[r2SCAN molecular dynamics] α-quartz SiO2(0001) with 9.7 geminal silanols/nm² and 5.6 added HCl/nm², one impact of a neutral 25 eV Ar atom, incident along the normal, on a line that passes 1.41 Å from Cl 2.6 Å above the top and 1.92 Å from H 2.7 Å above the top, slab at 0 K (remark: the total energy wasn't well conserved; one trajectory, not a mean): maximum E_recoil over all Si atoms of the slab = 0.76 eV, maximum E_recoil over all O atoms of the slab = 2.29 eV, maximum E_recoil over all H atoms of the slab = 0.55 eV, maximum E_recoil over all Cl atoms of the slab = 7.68 eV